Computed values

At the PBEsol on r²SCAN+rVV10 geometries level, a polar o-phase (Pca21) Hf₀.₅Zr₀.₅O₂ (001) film with 6 layers of metal ions and vacuum on both sides (polar axis c, Hf and Zr in alternate planes, 1×2 cell, with 2 × (OH⁻ added on the positive face and H⁺ added on the negative face), doped with 1 N for O and 1 F for O per 53 Å² cell, dopants in the outermost cation layer at the polarization's negative face) (remark: not checked against measurements) shows a N doping energy relative to HF and NH₃ as reactants and H₂O as product of 0.058 eV per N.

According to LDA on r²SCAN+rVV10 geometries, a free-standing rutile (P42/mnm) GeO₂(110) slab with 6 cation layers (2×1 cell, bare, doped with 2 N for O and 1 O vacancy per 36 Å² cell, dopants in the second cation layer) (remark: not checked against measurements) has a N solution energy E_sol (NH₃ as source, H₂O as by-product) of 2.362 eV per N and a change in the vacuum level difference across the slab relative to the undoped slab (surface closer to the dopants minus surface farther away) of -1.51 eV.

At the LDA on r²SCAN+rVV10 geometries level, a free-standing rutile (P42/mnm) SnO₂(110) slab with 6 cation layers (2×1 cell, bare, doped with 2 N for O and 1 O vacancy per 43 Å² cell, dopants in the outermost cation layer) (remark: not checked against measurements) shows a N solution energy E_sol (NH₃ as source, H₂O as by-product) of 1.703 eV per N and a change in the vacuum level difference across the slab relative to the undoped slab (surface closer to the dopants minus surface farther away) of -0.48 eV.

At the LDA on r²SCAN+rVV10 geometries level, a freestanding corundum-type Al₂O₃ (α phase, R-3c) nanosheet with (0001) faces and a thickness of 7 cation layers (indexed on a 4.8 × 4.8 × 13.0 Å cell, 2×2 cell, bare, doped with 2 N for O and 1 O vacancy per 78 Å² cell, dopants in the outermost cation layer) (remark: not checked against measurements) shows a N solution energy E_sol (NH₃ as source, H₂O as by-product) of 4.115 eV per N and a change in the vacuum level difference across the slab relative to the undoped slab (surface closer to the dopants minus surface farther away) of 0.57 eV.